Computed values

Fe₆CoAl (P4/mmm, no. 123) was studied in EAM (force field), where its compression modulus equals 165 GPa.
Hf2IrRhCo2Ga2 (P-4m2) was studied in TPSS (remark: doubtful: it includes the strain energy of another functional's geometry), where its formation enthalpy equals -0.69 eV/atom.
C₁₆H₂₂Br₆F₂As₂Sn (P1̄, no. 2) was studied in HSE06+D3(BJ), where its electron effective mass equals 1.56 m_e.
Within DFT (PBEsol), ordered NiGe₀.₅Si₀.₅ (P4/nmm, no. 129) (+3% equibiaxial strain in (001)) (remark: doubtful) is found to have an E_strained − E_unstrained of 17.28 meV per atom.